Compound  Space group  Case  Method  Remark  Result
TlLiHgTe2  I-4m2, #119  -  DFT-r2SCAN  -  lowest optical phonon at the zone centre (negative if imaginary) 10.12 cm⁻¹; mean electronic relative permittivity 10.71; long-wavelength refractive index (mean over directions) 3.272
FePtAl  P63/mmc  -  MACE-MPA-0 (machine-learned potential)  -  lowest optical phonon at the zone centre (negative if imaginary) -62.43 cm⁻¹
ordered Al2In0.5Ga0.5N  P-6m2, #187  -  DFT-HSE06  -  lowest optical phonon at the zone centre (negative if imaginary) 28.59 cm⁻¹
MnFeCoPd  I-4m2  -  DFT-PBEsol  not the ground state  lowest optical phonon at the zone centre (negative if imaginary) 155.3 cm⁻¹
PbGeTeO6  P312, #149  -  DFT-PBEsol  -  lowest optical phonon at the zone centre (negative if imaginary) 79.76 cm⁻¹; mean electronic relative permittivity 4.510; long-wavelength refractive index (mean over directions) 2.124; birefringence (extraordinary less ordinary index) -0.017
Zr2VReGe2  P-4m2, #115  -  DFT-r2SCAN  -  lowest optical phonon at the zone centre (negative if imaginary) 45.67 cm⁻¹
Rb2GeCl4  C2/m, #12  -  PET-OMat-S (machine-learned potential)  -  lowest optical phonon at the zone centre (negative if imaginary) -99.84 cm⁻¹
Fe3CuPtNi7  Pmmm, #47  -  DFT-PBEsol  -  lowest optical phonon at the zone centre (negative if imaginary) 89.47 cm⁻¹
BaVMnP2  I-4m2, #119  -  PET-OMat-S (machine-learned potential)  -  lowest optical phonon at the zone centre (negative if imaginary) 95.11 cm⁻¹
Nb5Fe  C2/m, #12  -  SevenNet-l3i5 (machine-learned potential)  -  lowest optical phonon at the zone centre (negative if imaginary) 76.90 cm⁻¹
YTaO4  P-4m2, #115  at 2.5 GPa  DFT-r2SCAN  -  lowest optical phonon at the zone centre (negative if imaginary) -172.7 cm⁻¹
FeCo3Ni  P2_1/m, #11  -  EAM (force field)  -  lowest optical phonon at the zone centre (negative if imaginary) 150.8 cm⁻¹
V2MoS8  Cmm2, #35  -  PET-OMAD-S (machine-learned potential)  -  lowest optical phonon at the zone centre (negative if imaginary) -58.43 cm⁻¹
CrRu2Pt6  C2/m, #12  -  DFT-PBEsol  not the ground state  lowest optical phonon at the zone centre (negative if imaginary) 69.32 cm⁻¹
Ag4NpO5  I4/m  -  DFT-PBEsol  -  lowest optical phonon at the zone centre (negative if imaginary) 44.32 cm⁻¹
BaAl2ZrO6  P21/c  -  rigid-ion Morse (force field)  -  lowest optical phonon at the zone centre (negative if imaginary) 30.61 cm⁻¹
Cs2TlCl3  Immm, #71  -  PET-OMAD-S (machine-learned potential)  -  lowest optical phonon at the zone centre (negative if imaginary) -52.56 cm⁻¹
IrRh2CoAl4  R-3m, #166  -  MACE-MPA-0 (machine-learned potential)  -  lowest optical phonon at the zone centre (negative if imaginary) 132.8 cm⁻¹
ScCN2F  Cmcm  -  SevenNet-0 (machine-learned potential)  -  lowest optical phonon at the zone centre (negative if imaginary) 70.14 cm⁻¹
ordered Cs0.25Rb0.75GdO2  R-3m, #166  -  DFT-HSE06  -  lowest optical phonon at the zone centre (negative if imaginary) 57.53 cm⁻¹
SrSc2HfO6  P4/mmm  -  MACE-MPA-0 (machine-learned potential)  -  lowest optical phonon at the zone centre (negative if imaginary) -259.2 cm⁻¹
C8H18N2O4  C2/m  at 4.5 GPa  rVV10  -  lowest optical phonon at the zone centre (negative if imaginary) -93.32 cm⁻¹
YHf2NbO8  I-4m2, #119  -  MACE-MPA-0+D3(BJ) (machine-learned potential)  -  lowest optical phonon at the zone centre (negative if imaginary) -134.6 cm⁻¹
Ru4Rh3  I4/mmm  -  PET-OMat-S (machine-learned potential)  -  lowest optical phonon at the zone centre (negative if imaginary) 90.54 cm⁻¹
Ti4AuTl3  P4/mmm, #123  -  SevenNet-l3i5 (machine-learned potential)  doubtful: it relaxed to a cell whose proportions differ from the given one's by over 8%  lowest optical phonon at the zone centre (negative if imaginary) 30.02 cm⁻¹
Gd4PtHg2Ga  Pmmm, #47  -0.75% uniaxial strain along [010]  DFT-r2SCAN  -  lowest optical phonon at the zone centre (negative if imaginary) 12.98 cm⁻¹
Au2MgSiSeTe3  P1, #1  -  PET-MAD-S 1.6 (machine-learned potential)  -  lowest optical phonon at the zone centre (negative if imaginary) 28.99 cm⁻¹
Sn2Zn3Se2Te3  Imm2, #44  -  PET-OMAD-S (machine-learned potential)  -  lowest optical phonon at the zone centre (negative if imaginary) -82.04 cm⁻¹
Ba2TaSnO6  P4/mmm, #123  -  SevenNet-l3i5 (machine-learned potential)  -  lowest optical phonon at the zone centre (negative if imaginary) 78.16 cm⁻¹
Nb4AlSn  I422, #97  -  DFT-HSE06  -  lowest optical phonon at the zone centre (negative if imaginary) 93.62 cm⁻¹
Co2Pt2Ni3  R-3m, #166  -  PET-OMat-S (machine-learned potential)  -  lowest optical phonon at the zone centre (negative if imaginary) 43.78 cm⁻¹
TiNbGe2Si2  F222, #22  -  DFT-PBEsol  -  lowest optical phonon at the zone centre (negative if imaginary) 120.0 cm⁻¹